Simulation summary

r2SCAN-D4//ωB97X-D3(BJ) gives the gas-phase dissociative electron attachment e⁻ + NMe3 → CH2NMe2⁻ + H (parent molecule: trimethylamine) (remark: not checked against measurements) a thermodynamic energy threshold E_thr at 0 K of 4.10 eV.
r2SCAN ΔSCF predicts that an O atom (of a hydroxyl; neighbours Zn at 1.96 Å (which has 4 O), In at 2.13 Å (5 O); H at 0.979 Å; 0.98 Å from the defect) at interstitial H (charge +1; as a hydroxyl; nearest metals Zn at 2.3 Å, In at 2.5 Å, Zn at 2.6 Å, In at 2.7 Å and Zn at 3.2 Å) in amorphous mixed oxide of indium, gallium and zinc in the atomic proportions 1:1:2 (remark: a learned potential made the glass; without the cell's charged background, about 0.2 eV higher per unit of positive charge) has an O 1s BE shift vs. mean O BE of the defect-free film of 0.82 eV.
DFT-r2SCAN gives Sb substituting for Si at the (0001) stacking fault in TaSi₂ in P6₂22 (1/6[21̄1̄0] translation across the fault plane) a Bader charge of Sb at the site nearest the fault plane of -0.42 e, a distance between antimony and its closest atom, for Sb on the site nearest the fault plane of 2.694 Å, a Bader charge of Sb far from the fault of -0.44 e, a Sb nearest-neighbour distance far from the fault plane of 2.686 Å and a defect relaxation volume away from the fault, in the bulk-like region of 9.0 Å^3.
RPBE + harmonic transition-state theory on rescaled r2SCAN geometries and vibrations gives one chlorine atom introduced into the amorphous Ta₂N structure (neglecting quantum-mechanical tunneling, mean for the set of cells) (remark: not checked against measurements; the glass itself settled at a site, which makes this unsure; a saddle's energy may be too low, if the glass itself settled; a most stable site has a host atom moved to another place, and a lower one may have been missed; an unconverged hop may be higher; a cell of the glass isn't fully settled; for H in metallic glasses such barriers are mostly above the measured ones; a learned potential made the glass; may be off by several orders of magnitude) a log10 diffusivity (m²/s, 25 °C) of -66.0, a log10 diffusivity (m²/s, 100 °C) of -54.1 and a log10 diffusivity (m²/s, 400 °C) of -33.2.
LAK on r2SCAN geometries predicts that an O atom (bonded to 1 In and 2 Ga at 1.81 to 2.38 Å) in InGaZnO₄ in the amorphous phase (melt-quench model no. 2, without defects) (remark: such values missed their lab check; a learned potential made the glass) has a ¹⁷O quadrupole coupling C_Q (eQV_zz/h) of 4.83 MHz.
DFT-HSE06 gives Sn on S's site in 3R-MoS2 in R3m (on the 3a site with 3 Mo neighbours at a mean 2.40 Å) an emission FWHM at 300 K for electron capture in charge state 0 of 0.20 eV.
LC-ωPBE-D3(BJ)/SMD//B3LYP-D4 predicts that aqueous-phase scission of the germanium–silicon bond in Ge(SiH₃)(OH)₂-SiH₃ (a molecular model for SiGe) by HCl (microsolvated by 3 additional H2O, c(preassociated etchant) = 1 mol/L, direct path without an adduct) (remark: this method missed its lab check; in ωB97M-V/SMD it lies below a neighboring minimum, so is no barrier from that side) has a TS2 free energy vs. free reactants (2 H transfers, 25 °C) of 140.1 kJ/mol.
PBEsol ΔSCF on r2SCAN+rVV10 geometries gives a C atom (in C7H9Ru; bonded to H, 2 C and Ru; one of 4 alike) of the adsorbed product of the step O-H* + Ru(EtCp)(dmpd) → O-Ru(EtCp)* + Hdmpd (dmpd = 2,4-dimethylpentadienyl) on SiO₂(101) (α-cristobalite, single SiOH: 4.9 nm⁻²) (surface coverage 0.61 nm⁻²) (remark: its lab check passed, but had no case like this; the product may have lower forms) a binding energy E_b of the carbon 1s level with respect to the vacuum level of the surface without adsorbates (calibrated to one measured line) of 290.43 eV.